Simulation summary

1. Sn3C2Ge (space group P3m1): PET-OMat-S (machine-learned potential) formation energy from the elements 0.7 eV per atom
2. Cu2Ga2SSe3, sheet: PBEsol formation energy from the elements -0.2 eV per atom
3. orthorhombic LiNi₃Cu₃Ga (space group Amm2): PBEsol formation energy from the elements -0.1 eV per atom
4. Al2SeS, sheet: PET-OMat-S (machine-learned potential) formation energy from the elements -0.8 eV per atom
5. ScInAl4N6 (space group Cm): PBEsol formation energy from the elements -1.2 eV per atom
6. orthorhombic HfTi₂MoSi₄ (space group Pmm2): PBEsol formation energy from the elements -0.5 eV per atom
7. Ta2VN3 (space group R32): rev-vdW-DF2 formation energy from the elements -1.3 eV per atom
8. cubic LiPt₂Ge (space group Fm-3m): SevenNet-l3i5 (machine-learned potential) formation energy from the elements -0.5 eV per atom
9. trigonal PdCuSnBi (space group P3m1): PBEsol formation energy from the elements -0.2 eV per atom
10. trigonal Pt₃TeSe₅ (space group P3m1): vdW-DF-cx (remark: doubtful: it includes the strain energy of another functional's geometry) formation energy from the elements -0.4 eV per atom
11. InH2Cl (space group P6/mmm): PBEsol formation energy from the elements -0.1 eV per atom
12. trigonal Sc₂YN₃ (space group P-3m1): LDA formation energy from the elements -2.3 eV per atom
13. TiWTe8 (space group P422): revPBE (remark: doubtful: it includes the strain energy of another functional's geometry) formation energy from the elements -0.1 eV per atom
14. monoclinic Sn₄PbGeS₆ (space group C2/m): LDA formation energy from the elements -0.5 eV per atom
15. trigonal InBAsSb (space group P3m1): PBE formation energy from the elements 0.2 eV per atom
16. trigonal MgCoO₂ (space group P3m1): vdW-DF2 (remark: not the ground state; doubtful: it includes the strain energy of another functional's geometry) formation energy from the elements -2.0 eV per atom